Computed values

We ran r2SCAN+rVV10 on the band of the scissor of NH2 bonded to Si (2 modes per cell) at the reacting site before the step N-H* + SiMe2(NMe2)2 → N-SiMe2(NMe2)* + HNMe2 on β-Si₃N₄(0001) covered with NH₂ (6.0 nm⁻²) and NH (6.0 nm⁻²) (1.5 nm² per periodic cell) (remark: not checked against measurements) and found that its IR intensity per cell with the field normal to the surface is 62 km/mol. We ran DFT-PBEsol on the band of the C-H stretch of CH bonded to two C and Hf (5 modes per cell) at the reacting site before the step O-H* + O-Hf(C5H5)(NMe2)2* → (O)2Hf(C5H5)(NMe2)* + HNMe2 (earlier: HfCp(NMe2)3 binds at O-H and loses NMe2 as HNMe2) on a-SiO₂ surface at a coverage of 4.1 OH/nm² (1.5 nm² per periodic cell) (remark: not checked against measurements; one small patch, and a learned potential made the glass) and found that its IR intensity per cell with the field normal to the surface is 1.4 km/mol. We ran DFT-PBEsol on the band of the bend of SiH bonded to three Si (4 modes per cell) at the reacting site before the step Si-H* + HfCp(NMe2)3 → Si-Hf(C5H5)(NMe2)2* + HNMe2 on Si(100)-(2×1) with the dangling bond of each dimer atom saturated by H (1.2 nm² per periodic cell) (remark: not checked against measurements; rough, from few k-points) and found that its sum of the two in-plane components of the infrared intensity per cell is 1200 km/mol. We ran rev-vdW-DF2 on the band of the bend of GeH bonded to two Ge (mixed with the bend of H bonded to two Ge; the lower in wavenumber of 2 such; one mode per cell) at the reacting site after the step H* + H* → H2(g) (with both atoms from the first of two neighbouring top atoms that aren't dimerised (GeH-H and GeH-H); each site atom also has an outer H) on H-covered Ge(001)-2×1 (2.6 nm² cell) (remark: not checked against measurements; the product may have lower forms) and found that its IR intensity per cell with the field normal to the surface is 0.1 km/mol. When the band of the Si-H stretch of SiH3 bonded to Si (the higher in wavenumber of 2 such; one mode per cell) at the reacting site after the step SiH4(g) → SiH3* + H* (at an atom of a step's edge and the lower terrace's nearest (bare Si and bare C); with very narrow terraces) on otherwise H-covered 4H-SiC(000-1) with bilayer steps (2.6 nm² per periodic cell) is calculated with r2SCAN+rVV10 (remark: not checked against measurements; the product may have lower forms), the IR intensity per cell with the field normal to the surface is 0.5 km/mol.